rhombohedral Cr₂AuSbO₄ in R3 by r²SCAN+U+rVV10 -> E_f -1.77 eV atom⁻¹
orthorhombic Ru₂O₅ in Pbam by r²SCAN -> calculated band gap 0.00 eV
triclinic RuAlO₃ in P1̄ by r²SCAN -> ρ_calc 6.09 g/cm3, energy above the lowest-energy combination of other phases 146 meV per atom, cohesive energy per atom 5.73 eV atom⁻¹
Ni3PdP2 in P-62m, (21-32) surface, no spin by r²SCAN -> specific surface energy 1.08 J/m²
monoclinic W₂O₅I₂ in C2/c by r²SCAN+D4 -> volume per atom 20.1 Å³ per atom
rhombohedral Fe₉Hf₂Th in R3̄m by r²SCAN -> compression modulus 144 GPa
Al2Mo4O9 in P321 by r²SCAN+U -> total magnetic moment per atom 0.00 μB/atom
tetragonal FeBiO₄ in I4₁md by r²SCAN+U -> maximum magnetic moment on an individual atom 3.99 μ_B, μ_0M_s 0.00 T, energy advantage of parallel spin alignment over the best alternative arrangement -104 meV per magnetic atom